Rb2Cd8As5P (Pm) / PBE / mixing energy relative to RbCd4As3 and RbCd4P3 in the R-3m structure: -0.502 meV atom⁻¹
Cd4ZnTe5 (R3m) / bond-order (force field) / K0: 40 GPa
magnesium monosulfide (P6_3mc), (10-10) surface, t_film = 10.5 Å / HSE06@PBE / IP: 5.04 eV
zircon-type lutetium vanadate, neutral lutetium monovacancy, 36-atom host supercell / r2SCAN / avg. 1NN radial relaxation around the defect (+ outward, − inward): 0.083 Å / greatest distance moved by any host atom: 0.141 Å
NaCu7O4 (C2/m), neutral oxygen monovacancy (3-fold site), 24-atom host supercell / HSE03 / calculated widest DOS gap near the Fermi level EF: 1.885 eV / calculated gap between the highest occupied and lowest unoccupied levels: 1.885 eV
KFeSe2 (C2/c), neutral potassium monovacancy, 32-atom supercell, referenced to the pure elements / RPBE (remark: doubtful: it includes the strain energy of another functional's geometry) / defect formation energy: 2.74 eV
Cu3Au-type MnPt3, (111) surface, t_film = 4.5 Å / PBEsol (remark: doubtful) / total magnetic moment per atom: 1.17 μB/atom
CsAuO (Cmcm), (100) surface, t_film = 8.7 Å / r2SCAN / CBM depth below vacuum: 1.56 eV
monoclinic hafnium(IV) oxide (P2_1/c), (010) surface, t_film = 10.3 Å / PBE / IP: 3.60 eV
HfZrSe4 (R-3m), neutral zirconium monovacancy, 24-atom supercell, referenced to the pure elements / PET-OMat-S (machine-learned potential) / defect formation energy: 1.71 eV
TiVO4 (I-4m2), (100) surface, 7.5 Å film / PBEsol / total magnetic moment per atom: 0.12 μB/atom
SnGe2N4 (Pm) / r2SCAN / average nearest-neighbor distance around Ge (CN = 4): 1.869 Å
In4AlGaN6 (Cm) / PBE / K0: 139 GPa
SnSi4C5 (P3m1), tin-site gallium, site fraction 1/7 / PBE (remark: doubtful: the moment doesn't fit the electron count, so bands are partly filled on this k-mesh) / net spin magnetisation per cell: 0.556 μ_B / maximum atom-resolved spin moment: 0.053 μ_B
PtGeSb2Te5 (P3m1), neutral germanium monovacancy, 36-atom host supercell / rev-vdW-DF2 / density of states N(E) averaged over approximately EF ± 0.4 eV: 0.500 states/eV per atom
R8 Ge (R-3), Al substituting for Ge (site 1 of 2), 1 in 32 / PBE / density of states N(E) averaged over approximately EF ± 0.4 eV: 0.186 states/eV per atom
AlB2-type vanadium diboride, boron-site phosphorus, site fraction 1/16 / PBE (remark: doubtful: it includes the strain energy of another functional's geometry) / energy of substitution: 3.43 eV
lithium niobite (LiNbO2), (11-20) surface, t_film = 5.8 Å / r2SCAN / calculated smallest direct gap: 0.181 eV
Ni6TlAlN2 (P4/mmm) / r2SCAN / density of states N(E) averaged over approximately EF ± 0.4 eV: 0.477 states/eV per atom
Al2PAs (P3m1), (11-20) surface, t_film = 9.8 Å / PBEsol / surface formation energy: 0.80 J/m2
monoclinic copper germanium sulphide, (010) surface, t_film = 11.2 Å / r2SCAN / IP: 5.17 eV
zinc-blende magnesium selenide / PW91 / calculated E_gap: 2.53 eV; vs expt.: band gap 4.05 eV (zinc blende, 300 K)
platinum dibismuthide (I4/mmm), (100) surface, t_film = 5.1 Å / PBE / density of states N(E) averaged over approximately EF ± 0.2 eV: 0.534 states/eV per atom
Mg3ZnO4 (Pmmm) / HSE06@PBE / calculated widest DOS gap near the Fermi level EF: 4.915 eV / calculated gap between the highest occupied and lowest unoccupied levels: 4.915 eV
BaHgPb (C2/m) / PBEsol / shortest interatomic distance: 2.901 Å
Ni2MgSn (Fm-3m) / SevenNet-0 (machine-learned potential) / formation enthalpy: -0.28 eV per atom
sinoite (disilicon dinitride oxide), (110) surface, t_film = 14.1 Å / PBE0@PBE / IP: 8.11 eV
CsCuCl2Br (Cmcm) / PBEsol / formation enthalpy: -1.12 eV per atom
HfSn3S8 (R-3m), neutral sulfur monovacancy (next to 1 Hf and 2 Sn), 24-atom supercell, referenced to the pure elements / MACE-MPA-0 (machine-learned potential) / defect formation energy: 1.48 eV
ZrMoN2 (P-6m2), (11-20) surface, t_film = 4.4 Å / PBE / density of states N(E) averaged over approximately EF ± 0.2 eV: 0.744 states/eV per atom
NbVO5 (Cm), (010) surface, t_film = 5.5 Å / PBE / calculated smallest direct gap: 1.941 eV
TiNbC2 (P4/mmm), (110) surface, t_film = 4.4 Å / PBEsol / electron work function: 3.67 eV